Calculated properties

DFT (PBEsol) run on Pd at the Σ13 (510)[001] symmetric tilt grain boundary in bcc Mo, one solute atom per 0.76 nm² (remark: the same calculation in r2SCAN missed its lab check) finished: segregation energy from a substitutional site in bulk Mo (negative if bound) (most stable site) = -0.91 eV